Calculated properties

At the r2SCAN+rVV10 level, Ba6 N1 Pt1 Sb2 in P2$_1$/c shows a DOS(E$_F$) of 0.29 per eV per atom.
According to r2SCAN shifted to the HSE06 gap, K2 O4 Sr1 Ti1 in Pmn2$_1$ has a refractive index n (λ → ∞) of 1.69, a high-frequency relative permittivity of 2.87, a n at 589 nm of 1.72, a birefringence Δn at long wavelengths of 0.016, a Δn at 589 nm of 0.018 and a reciprocal dispersive power of 36.
According to r2SCAN meta-GGA, ZrCoSi in Pnma has an average on-site plus induced spin moment μ$_s$ per Co of 0.81 μ_B.
According to r2SCAN meta-GGA, Cs2 H6 Ir1 Na1 in P$\bar{3}$m1 has a hole effective mass m$_h$* in the (001) plane of 12 m_0.
According to r2SCAN shifted to the HSE06 gap, Li2DyYS4 in P2/m has a refractive index n (λ → ∞) of 2.32, a high-frequency relative permittivity of 5.38, a n at 589 nm of 2.44, a birefringence Δn at long wavelengths of 0.091, a Δn at 589 nm of 0.112 and a reciprocal dispersive power of 15.
At the r2SCAN+U level, Fe4OF6 in P-1 shows a m$_e$* of 0.58 m_0.
At the r2SCAN meta-GGA level, Fe2 Rh1 in Cmcm shows an absorptive part of the interband relative permittivity at 3 eV of 21 and an absorptive part of the interband relative permittivity at 5 eV of 7.2.
According to r2SCAN meta-GGA, Ba2 N2 O12 Si6 Sr1 in P$\bar{3}$ has a 15 component of the elastic stiffness tensor in Voigt notation of -9.3 GPa.
At the r2SCAN meta-GGA level, Ca3 Eu1 O12 Zr4 in Pm shows an average volume per atom of 13.1 Å³/atom.
At the r2SCAN meta-GGA level, Ag1 In1 Sr1 Zn2 in Imm2 shows a mean Bader charge on strontium atoms of 1.40 e, a mean Bader charge on silver atoms of -0.78 e, a mean Bader charge on zinc atoms of -0.27 e and a mean Bader charge on indium atoms of -0.09 e.
According to r2SCAN+U, Cr1 F6 Mg1 Tl1 in Ima2 has a formation energy per atom of -3.10 eV atom⁻¹.
According to r2SCAN meta-GGA, Cr2FeB2 in Immm has a ρλ product along the least favorable axis of 22.3 ×10⁻¹⁶ Ω m².
According to r2SCAN + spin-orbit coupling, RbMnO4 in Pnma has an energy separation of the spin-split valence bands of 0.00 meV, a linear-in-k valence-band spin-splitting parameter of 0.00 eV Å, a conduction band spin-splitting energy of 0.00 meV and a linear spin-splitting coefficient of the conduction band of 0.00 eV Å.
According to r2SCAN meta-GGA, MnAl3 in I4/mmm has an average volume per atom of 14.7 Å³/atom.
At the r2SCAN+U+rVV10 level, K3Mn2Br5Cl2 in I4/mmm shows a mean Bader charge on potassium atoms of 0.88 e, a mean Bader charge on manganese atoms of 1.38 e, a mean Bader charge on bromine atoms of -0.76 e and a mean Bader charge on chlorine atoms of -0.81 e.
According to r2SCAN+U, Ga1 O6 Ti1 V2 in R3 has an energy offset ΔE to the next same-spin valence band of 0.07 eV.
At the r2SCAN+rVV10 level, C$_{11}$H$_{11}$F$_3$N$_2$O$_3$S in P$\bar{1}$ shows an energy separation between the two highest valence bands of 0.00 eV.
At the HSE06 hybrid DFT level, O13 Sc2 Zr5 in R3 shows a calculated VBM–CBM gap of 5.45 eV.
At the r2SCAN + spin-orbit coupling level, Ag5 Al1 Cl8 in I$\bar{4}$m2 shows an energy separation of the spin-split valence bands of 8 meV and a conduction band spin-splitting energy of 0.00 meV.
According to r2SCAN+rVV10, RbAuNpS3 in Cmcm has an effective mass of holes in the a direction of 1.5 m_0, an effective hole mass along the crystallographic c axis of 1.9 m_0 and a hole eff. mass (b direction) of 16 m_0.
At the r2SCAN meta-GGA level, Ta2 W1 in I4/mmm shows a ρλ product along the least favorable axis of 9.80 ×10⁻¹⁶ Ω m².
At the HSE06 hybrid DFT level, Hf1 Mg1 S6 Sc2 in R3 shows a calculated VBM–CBM gap of 2.63 eV.
At the r2SCAN+rVV10 level, Be1 Cl4 In1 Rb1 in P2$_1$/m shows a DOS-weighted average of E − E$_{VBM}$ over occupied Cl 3p states of -2.38 eV.
At the r2SCAN meta-GGA level, Cu1 O6 Se2 Sr1 in C2/c shows a hole eff. mass (b direction) of 26 m_0.